Computed values

| compound | symmetry | system | method | result |
|---|---|---|---|---|
| Sc3MnPb2 | P-3m1 | - | GGA-PBEsol | Poisson's ratio (Voigt–Reuss–Hill average) 0.402; polycrystalline P-wave velocity 3.424 km/s; polycrystalline transverse sound velocity 1.389 km/s; elastic-constant Debye temperature TD 169.0 K |
| Hf2TaVC4 | I4/mmm | lattice fixed to that of Hf2TaNbC4 | r²SCAN | computed band gap Eg 0.00 eV |
| ordered Cd0.25Hg0.25Zn0.5S | Cm | uniaxial [010] strain of +1.5% | revTPSS | computed min. direct gap 1.119 eV |
| Mn2FeZn | P4/mmm | - | GGA-PBEsol | enthalpy of formation 0.15 eV per atom |